When substitutional Sn on the Ti site 1.3 Å below the Si-terminated C49-TiSi2(021) surface (a shortest, c intermediate, b longest axis, Sn relaxes off-site) is calculated with rev-vdW-DF2 (remark: the real surface would probably be partly covered by its own adatoms), the height of the tin atom over the uppermost atoms of the pristine surface is 0.90 Å, the off-centre displacement of the tin atom is 2.20 Å, the Sn–Si nearest-neighbour distance is 2.70 Å, the Bader effective charge of Sn is 0.38 e and the Δr_max (host atoms) is 0.25 Å.